With r2SCAN, we obtain for Ta at the [1-10] Σ19 (331) symmetric tilt GB in fcc Cu (0.9 at/nm² of solute) (remark: this method missed its lab check) a segregation energy from its most stable site in bulk Cu (negative if bound) (most stable site) of -0.52 eV.